CH3Cl on Si-terminated TaSi2(10-12) by detailed balance with unit sticking on optB88-vdW//rev-vdW-DF2 (remark: the same calculation in rev-vdW-DF2 missed its lab check on binding energies) → log10 of the desorption rate constant in s⁻¹ (200 °C) 12.1, log10 of the desorption rate constant in s⁻¹ (300 °C) 12.6, log10 of the desorption rate constant in s⁻¹ (400 °C) 12.9
CH3C(CH2)OH(ads) on Ru(10-11) by detailed balance with unit sticking on optB88-vdW//rev-vdW-DF2 (remark: the same calculation in rev-vdW-DF2 missed its lab check on binding energies) → log10 of the desorption rate constant in s⁻¹ (200 °C) 0.6, log10 of the desorption rate constant in s⁻¹ (300 °C) 3.7, log10 of the desorption rate constant in s⁻¹ (400 °C) 5.8
TiI4 on Al-terminated Al3Ti(110) by detailed balance with unit sticking on r²SCAN+rVV10//rev-vdW-DF2 (remark: the same calculation in rev-vdW-DF2 missed its lab check on binding energies; may include the slab's own magnetism) → log10 of the desorption rate constant in s⁻¹ (200 °C) -10.1, log10 of the desorption rate constant in s⁻¹ (300 °C) -5.4, log10 of the desorption rate constant in s⁻¹ (400 °C) -2.0
SiO adsorbed on Si-terminated Mo5Si3(110) by detailed balance with unit sticking on r²SCAN+rVV10//rev-vdW-DF2 (remark: the same calculation in rev-vdW-DF2 missed its lab check on binding energies) → log10 of the desorption rate constant in s⁻¹ (200 °C) -10.6, log10 of the desorption rate constant in s⁻¹ (300 °C) -5.9, log10 of the desorption rate constant in s⁻¹ (400 °C) -2.6